Calculations on a Si dangling bond (backed by three Si, a centre of the Pb family) with Sb in place of the Si near the interface of SiO2 on a Si(001) substrate (model #3) (distance from interface 1 into the Si: 0.9 Å) with HSE06 (remark: one site in one model; not checked against measurements) yield a passivation reaction energy (negative if exothermic) exchanging atoms with rhombohedral Sb and Si (Fermi level at mid-gap of Si) of -0.94 eV.